compound	symmetry	system	functional	remark	result
LuNi4Au	F-43m	-	r2SCAN+rVV10	-	DOS near EF (about ±0.2 eV) 0.908 states/eV per atom
ScZn2SbO6	R3	+3.6% uniaxial strain along [0001], other dimensions held	r2SCAN	-	static dielectric constant κ 23
Ge2STeSe2	Cm	-	HSE06+D3(BJ)	-	lowest q = 0 optical phonon frequency ν_opt (minus sign if imaginary) 60.99 cm-1
HfPt5Al	P4/mmm	-	LDA	-	DOS near EF (about ±0.2 eV) 0.335 states/eV per atom
Li2AgBiBr6	R3	+3% biaxial strain in the (0001) plane	r2SCAN+D3(BJ)	without LO-TO splitting	highest optical phonon frequency at Γ 225 cm-1
LaCoP	I4_1md	+1.6% biaxial strain in the (001) plane	PBEsol+DMFT	-	largest long-lived d-shell local moment in the paramagnetic state 0.363 μ_B; highest instantaneous on-site magnetic moment of the d electrons 1.459 μ_B; quasiparticle mass enhancement factor m*/mb 1.466
Bi3SbSSeTe4	Cm	-	SevenNet-0+D3(BJ) (machine-learned potential)	-	ΔHf -0.3 eV per atom
NiTiAl2	P3m1	-	HSE06	-	ΔHf -0.2 eV per atom